Calculated properties

- Cu in Fm-3m, cleavage fracture on a (111) plane decorated with Mn_Cu substitutional defects, Mn areal density 4.52 nm⁻², i.e. 1 per 4 in-plane primitive cells, uncharged cell, interlayer spacing 2.06 Å at the cut: PBEsol on rescaled r2SCAN geometries (remark: not checked against measurements) change in rigid work of separation per Mn atom relative to the pure crystal -0.01 eV, ideal cleavage strength (rigid separation, estimated at the opening where the r2SCAN stress peaks) 23.5 GPa, relative shift of the maximum traction from the pure-crystal value, estimated at the opening of maximum traction in r2SCAN -0.8 %